Computed values

ωB97X-D3(BJ) run on gaseous NbF2Cl3⁻, doublet, anion of: trichlorodifluoroniobium finished: charge on the Nb atom from Hirshfeld population analysis (HPA) = 0.68 e, q_Hirshfeld per F atom = -0.28 e, min. signed Hirshfeld charge on one Cl atom = -0.40 e, Hirshfeld charge of the most positive chlorine atom = -0.31 e, Hirshfeld spin density on Nb = 0.81, Hirshfeld spin density on each fluorine atom = 0.01
ωB97X-D3(BJ) run on gaseous Nb(SiH3)F4⁻, doublet, anion of: tetrafluoro(silyl)niobium finished: charge on the Nb atom from Hirshfeld population analysis (HPA) = 0.67 e, Hirshfeld partial charge on the silyl ligand = -0.29 e, min. signed Hirshfeld charge on one F atom = -0.39 e, Hirshfeld charge of the most positive fluorine atom = -0.30 e, Hirshfeld spin density on Nb = 0.81, Hirshfeld ρ_spin(SiH₃) = 0.04
ωB97X-D3(BJ) run on gaseous NbF5(PH3)⁻, doublet, anion of: pentafluoro(phosphine)niobium finished: charge on the Nb atom from Hirshfeld population analysis (HPA) = 0.68 e, min. signed Hirshfeld charge on one F atom = -0.40 e, Hirshfeld charge of the most positive fluorine atom = -0.33 e, Hirshfeld partial charge on the phosphine ligand = 0.13 e, Hirshfeld spin density on Nb = 0.77, lowest integrated spin density on a single F atom (Hirshfeld partitioning) = 0.00
ωB97X-D3(BJ) run on gaseous NbF4Cl⁺, doublet, cation of: chlorotetrafluoroniobium finished: charge on the Nb atom from Hirshfeld population analysis (HPA) = 1.28 e, min. signed Hirshfeld charge on one F atom = -0.15 e, Hirshfeld charge of the most positive fluorine atom = -0.12 e, charge on the Cl atom from Hirshfeld population analysis (HPA) = 0.28 e, Hirshfeld spin density on Nb = 0.01, lowest integrated spin density on a single F atom (Hirshfeld partitioning) = 0.00
ωB97X-D3(BJ) run on gaseous NbF5(C2H4), name: (ethylene)pentafluoroniobium finished: charge on the Nb atom from Hirshfeld population analysis (HPA) = 1.07 e, min. signed Hirshfeld charge on one F atom = -0.24 e, Hirshfeld charge of the most positive fluorine atom = -0.21 e, stockholder (Hirshfeld) charge on the coordinated ethene = 0.13 e
ωB97X-D3(BJ) run on gaseous Nb(NtBu)Br3, name: tribromo(tert-butylimido)niobium finished: charge on the Nb atom from Hirshfeld population analysis (HPA) = 0.64 e, NtBu Hirshfeld charge = -0.11 e, q_Hirshfeld per Br atom = -0.18 e
ωB97X-D3(BJ) run on gaseous NbO(OMe), name: methoxooxoniobium finished: charge on the Nb atom from Hirshfeld population analysis (HPA) = 0.65 e, Hirshfeld partial charge on the terminal oxygen bound to the central niobium = -0.44 e, net Hirshfeld charge on the methoxide ligand = -0.21 e, Hirshfeld spin density on Nb = 1.94, Hirshfeld spin density on the terminal O of the central Nb atom = 0.01, Hirshfeld spin population on the methoxy ligand = 0.05
ωB97X-D3(BJ) run on gaseous Nb(OEt), name: ethoxoniobium finished: charge on the Nb atom from Hirshfeld population analysis (HPA) = 0.23 e, Hirshfeld partial charge of the ethoxo group = -0.23 e, Hirshfeld spin density on Nb = 3.91, Hirshfeld spin population on the ethoxy ligand = 0.09
ωB97X-D3(BJ) run on gaseous NbH5, name: niobium pentahydride finished: charge on the Nb atom from Hirshfeld population analysis (HPA) = 0.70 e, min. signed Hirshfeld charge on one H atom = -0.18 e, Hirshfeld charge of the most positive hydrogen atom = -0.13 e
ωB97X-D3(BJ) run on gaseous Nb(NH2)4⁻, triplet, anion of: tetraamidoniobium (remark: a ground state's spin is unsure; the ion is at best metastable) finished: charge on the Nb atom from Hirshfeld population analysis (HPA) = 0.45 e, stockholder (Hirshfeld) charge on each amido group = -0.36 e, Hirshfeld spin density on Nb = 1.66, spin population on each amido ligand from Hirshfeld analysis = 0.09
ωB97X-D3(BJ) run on gaseous Nb(NtBu)(OH)3⁻, doublet, anion of: (tert-butylimido)trihydroxoniobium finished: charge on the Nb atom from Hirshfeld population analysis (HPA) = 0.63 e, NtBu Hirshfeld charge = -0.57 e, lowest charge on any coordinated OH group from Hirshfeld population analysis = -0.37 e, maximum OH ligand charge (Hirshfeld) = -0.32 e, Hirshfeld spin density on Nb = 0.85, Hirshfeld spin population summed over the atoms of the tert-butylimido (NtBu) ligand = 0.01
ωB97X-D3(BJ) run on gaseous NbI2⁻, quintet, anion of: niobium diiodide finished: charge on the Nb atom from Hirshfeld population analysis (HPA) = -0.08 e, q_Hirshfeld per I atom = -0.46 e, Hirshfeld spin density on Nb = 3.75, Hirshfeld spin density on each iodine atom = 0.13